Simulation summary

Lu2ScCuO6 (P-1); DFT-HSE06; crystal density 7.755 g/cc; mean nearest-neighbor separation 1.996 Å; unit cell dimension a 3.370 Å; b-axis length 5.259 Å; cell length c 6.837 Å; mean nearest-neighbour (NN) distance of lutetium for a coordination number of 6 2.261 Å
Pd2SeTe3 (P21); rVV10; crystal density 7.556 g/cc; mean nearest-neighbor separation 2.747 Å; unit cell dimension a 6.660 Å; b-axis length 6.675 Å; cell length c 6.670 Å; ∠(a, c) of the conventional cell 90.55 degrees